Calculated properties

## clean monoclinic ZrO2(-111) surface, surface Zr atom (bonded to 6 O, and to N of the adsorbate; 1.3 Å below the adsorbate-free surface's top heavy atom) beside intact adsorbed NMe3, coverage = 0.75/nm2
HSE06 ΔSCF on r2SCAN+rVV10 geometries results
remark: its lab check passed, but had no case like this; its calibration, in a metal, may not carry over; less sure for a transition metal in a compound
Zr 3d5/2 binding energy (referenced to the vacuum level of the adsorbate-free surface, calibrated to one measured line): 186.77 eV